## ZnO (zinc oxide), Ir at the Zn position, most stable geometry for each charge state
HSE06 results
remark: not checked against measurements
ΔE^f (q = +3, EF = Ev, hydrostatic, ΔV/V0 = -1.5%): 238 meV
ΔE^f (q = +3, EF = Ev, hydrostatic, ΔV/V0 = +1.5%): -239 meV
strain-induced shift in formation energy under -2% in-plane biaxial strain on (001), q = +3, EF = E_VBM: 484 meV
strain-induced shift in formation energy under +2% in-plane biaxial strain on (001), q = +3, EF = E_VBM: -551 meV
E_form(ε = -1%) − E_form(ε = 0), uniaxial σ ∥ [100], q = +3, EF = EV, lowest-energy orientation: 121 meV
E_form(ε = +1%) − E_form(ε = 0), uniaxial σ ∥ [100], q = +3, EF = EV, lowest-energy orientation: -26 meV